Computed values

## Mo (Im3̄m), oxygen interstitial at a 71° mixed dislocation with Burgers vector b = 1/2⟨111⟩, Burgers vector b = 1/2⟨111⟩, ξ = ⟨111⟩, glide on (110), linear defect density of 1 per 8.1 Å
r2SCAN on PBEsol geometries results
remark: this method missed its lab check in other metals
dislocation binding energy Eb (Eb > 0 means attraction): 2.22 eV